Simulation summary

- the gas-phase oxidative addition Ir(MeCp) + CH4 → IrH(MeCp)(CH3): ωB97M-V//ωB97X-D3(BJ) (remark: this method missed its lab check on transition metals' reaction enthalpies; strong spin-orbit coupling is left out) Δ_rH(298 K) -212.7 kJ mol⁻¹, molar Gibbs energy change on reaction at 100 °C and a pressure of 1 bar -156.0 kJ mol⁻¹, molar Gibbs energy change on reaction at 200 °C and a pressure of 1 bar -140.9 kJ mol⁻¹, molar Gibbs energy change on reaction at 300 °C and a pressure of 1 bar -126.0 kJ mol⁻¹, molar Gibbs energy change on reaction at 400 °C and a pressure of 1 bar -111.3 kJ mol⁻¹
- gas-phase reaction GeH3(NEtMe) → GeH3(NHMe) + C2H4: ωB97M(2)//PBE0-D3(BJ) (remark: not checked against measurements) ΔH_rxn at 298 K 80.2 kJ mol⁻¹
- gas-phase protolysis Pt(CH3)2(cod) + HCl → Pt(CH3)(cod)Cl + CH4, cod: 1,5-cyclooctadiene: ωB97M-V//ωB97X-D3(BJ) (remark: this method missed its lab check on transition metals' reaction enthalpies) Δ_rH(298 K) -121.7 kJ mol⁻¹, molar Gibbs energy change on reaction at 100 °C and a pressure of 1 bar -121.3 kJ mol⁻¹, molar Gibbs energy change on reaction at 200 °C and a pressure of 1 bar -120.9 kJ mol⁻¹, molar Gibbs energy change on reaction at 300 °C and a pressure of 1 bar -120.1 kJ mol⁻¹, molar Gibbs energy change on reaction at 400 °C and a pressure of 1 bar -119.2 kJ mol⁻¹
- gas-phase reaction MoOF4 + Si(OH)(OSiH3)3 → MoO(OH)F3 + SiF(OSiH3)3, second reactant: a molecular model of a lone silanol; surface modeled: silica: CCSD(T)//ωB97X-D3(BJ) (remark: not checked against measurements) Δ_rH(298 K) -20.4 kJ mol⁻¹
- gas-phase reaction SiF3N(CH3)2 → CH3NCH2 + SiHF3: r2SCAN-D4//PBE0-D3(BJ) (remark: not checked against measurements) Δ_rH(298 K) 172.7 kJ mol⁻¹
- gas-phase reaction Ru(MeCp)2 → Ru(MeCp) + MeCp: CCSD(T)//PBE0-D3(BJ) (remark: not checked against measurements) Δ_rH(298 K) 604.4 kJ mol⁻¹
- gas-phase ligand exchange via proton transfer PtCl2(CO)2 + HN(CH3)2 → Pt(N(CH3)2)Cl(CO)2 + HCl: ωB97M-V//ωB97X-D3(BJ) (remark: this method missed its lab check on transition metals' reaction enthalpies) Δ_rH(298 K) 81.2 kJ mol⁻¹, molar Gibbs energy change on reaction at 100 °C and a pressure of 1 bar 91.2 kJ mol⁻¹, molar Gibbs energy change on reaction at 200 °C and a pressure of 1 bar 94.1 kJ mol⁻¹, molar Gibbs energy change on reaction at 300 °C and a pressure of 1 bar 96.8 kJ mol⁻¹, molar Gibbs energy change on reaction at 400 °C and a pressure of 1 bar 99.5 kJ mol⁻¹
- gas-phase reaction VO(NMe2)3 → V(O)H(NMe2)2 + MeN=CH2: PBE0-D3(BJ) (remark: not checked against measurements) ΔH_rxn at 298 K 184.2 kJ mol⁻¹, entropy of reaction at 298 K and 1 bar 176 J/(mol K)
- gas-phase reaction P(OEt)3 → P(OH)(OEt)2 + C2H4: CCSD(T)//PBE0-D3(BJ) (remark: not checked against measurements) ΔH_rxn at 298 K 58.0 kJ mol⁻¹
- gas-phase reaction MoO2Br2 + Si(NH2)(OSiH3)3 → MoO2(NH2)Br + SiBr(OSiH3)3, second reactant: a molecular model of an amino group on oxide; surface modeled: silicon oxynitride: CCSD(T)//ωB97X-D3(BJ) (remark: not checked against measurements) Δ_rH(298 K) 23.6 kJ mol⁻¹
- gas-phase ligand exchange Mo(N(CH3)2)4 + BH3 → MoH(N(CH3)2)3 + BH2N(CH3)2: ωB97M-V//ωB97X-D3(BJ) (remark: not checked against measurements) Δ_rH(298 K) -89.5 kJ mol⁻¹, molar Gibbs energy change on reaction at 100 °C and a pressure of 1 bar -109.5 kJ mol⁻¹, molar Gibbs energy change on reaction at 200 °C and a pressure of 1 bar -115.1 kJ mol⁻¹, molar Gibbs energy change on reaction at 300 °C and a pressure of 1 bar -120.7 kJ mol⁻¹, molar Gibbs energy change on reaction at 400 °C and a pressure of 1 bar -126.3 kJ mol⁻¹
- the gas-phase insertion Al(CH3)3 + SiF2 → Al(SiF2CH3)(CH3)2: PBE0-D3(BJ)//ωB97X-D3(BJ) Δ_rH(298 K) -149.3 kJ mol⁻¹
- oxidative addition step from Ru(dmbd)(CO)2 and HCl to RuH(dmbd)Cl(CO)2 (gas phase), dmbd: 2,3-dimethylbutadiene: r2SCAN-D4//ωB97X-D3(BJ) (remark: the same calculation in ωB97M-V missed its lab check on transition metals' reaction enthalpies; a species has a lower, rearranged form; the path may end in a higher isomer of the product) Δ_rH(298 K) -102.3 kJ mol⁻¹
- the gas-phase reaction AlCpCl2 → AlCl2 + Cp: RPBE//PBE0-D3(BJ) (remark: not checked against measurements) Δ_rH(298 K) 269.2 kJ mol⁻¹
- the gas-phase reaction Al(CH3)2Cp → Al(CH3)2 + Cp: PBE0-D3(BJ) (remark: not checked against measurements) Δ_rH(298 K) 326.7 kJ mol⁻¹, entropy of reaction at 298 K and 1 bar 186 J/(mol K)
- gas-phase reaction Ru(acac)2(CO)2 → Ru(acac)(CO)2 + acac, acac: acetylacetonate: optB88-vdW//PBE0-D3(BJ) (remark: not checked against measurements) Δ_rH(298 K) 331.5 kJ mol⁻¹